DFT results

Crystal & Symmetry & Functional & Hole mass (at 23° from [101]) [m_e] & Hole mass (at 16° from [11−1]) [m_e] & Hole mass (at 21° from [1−1−1]) [m_e] \\
\hline
PtGe3P2 & P1 & r²SCAN & 0.14 & 0.60 & 0.80 \\